DFT results

## CsH2As (C2)
r²SCAN+D3(BJ) results
formation enthalpy: -0.3 eV atom⁻¹

## Ag2Zn3Al3 (R32)
OFR2 results
remark: doubtful: it includes the strain energy of another functional's geometry
formation enthalpy: 0.0 eV atom⁻¹

## In3Al2AsSb4 (R3m), +2% biaxial strain in the (10-10) plane, other dimensions held
r2SCAN results
remark: without LO-TO splitting
highest Γ-point phonon frequency: 335 cm-1

## ordered Hf0.5Ti0.5NbN (Pm)
r²SCAN+SOC results
near-Fermi-level density of states (DOS, window half-width ≈ 0.2 eV): 0.376 states/eV per atom

## AlNbO4 (P2_12_12)
MS1 results
calculated energy gap: 2.7 eV

## SrTiSb (I4/mmm), +1% biaxial strain in the (110) plane, other dimensions held
PBEsol results
near-Fermi-level density of states (DOS, window half-width ≈ 0.2 eV): 1.042 states/eV per atom
strain energy Es: 1.759 meV/atom
average in-plane stress (tensile positive): 1.027 GPa

## GaSb4P2As3 (I-4m2)
LDA results
min. optical phonon freq. at Γ (imag. as negative): -36.81 cm-1

## Ag2CuAl6 (P-3m1)
r²SCAN+SOC results
mean atomic volume: 17 Å³ per atom

## NaGaGeO4 (I-4)
SevenNet-l3i5 (machine-learned potential) results
mean atomic volume: 15 Å³ per atom

## A15 V3Au (Pm-3n), +0.8% isotropic strain within the (110) plane
PET-MAD-S 1.6 (machine-learned potential) results
remark: without LO-TO splitting
highest Γ-point phonon frequency: 245 cm-1

## Zr2PtPdSi2 (Pmn2_1)
PET-OMAD-S (machine-learned potential) results
formation enthalpy: -1.2 eV atom⁻¹

## CuIn3Sb2S2 (P-4m2)
HSE06 results
G_Hill: 22.29 GPa
VRH Young's modulus: 58.56 GPa
elastic tensor component C11: 93.98 GPa
elastic tensor component C12: 29.59 GPa
elastic tensor component C13: 42.06 GPa
elastic tensor component C33: 61.04 GPa

## In3NAsSb (P3m1), -1% uniaxial strain along [1-100]
r2SCAN results
calculated energy gap: 0.0 eV

## CaCd2ZnSe4 (R3m), at 1 GPa
HSE06 results
remark: without LO-TO splitting
highest Γ-point phonon frequency: 262 cm-1

## Ca2Cu3 (Immm)
PET-OMat-S (machine-learned potential) results
bulk modulus K: 51 GPa

## B2 MnPd, -2% isotropic strain within the (110) plane
PBEsol+DMFT results
remark: not the ground state
long-time d-shell moment in the paramagnet (maximum over sites): 3.957 μ_B
highest instantaneous on-site magnetic moment of the d electrons: 4.036 μ_B